Computed values

r2SCAN meta-GGA gives tetragonal AlBAs2 in P-4m2 (-3% (100) biaxial strain) a lattice constant c of 10.44 angstrom, a density of 4.513 g/cc, a nearest-neighbor distance averaged over all atoms of 2.202 angstrom, a shortest As nearest-neighbour distance of 2.101 angstrom, a d_max from As to its first coordination shell of 2.378 angstrom and a lattice strain Δd/d0 of the (100) planes of 1.669 %.

DFT (PBEsol) predicts that B2 CoFe in Pm-3m (remark: without LO-TO splitting) has a highest Γ-point phonon frequency of 253 cm⁻¹.

vdW-DF3-opt1 predicts that Cu7Te in Fm-3m (on the lattice of Pd7Te) has a calculated band-gap energy of 0.00 eV.

DFT (PBEsol) predicts that orthorhombic In2BP3 in Imm2 has a B0 of 85 GPa.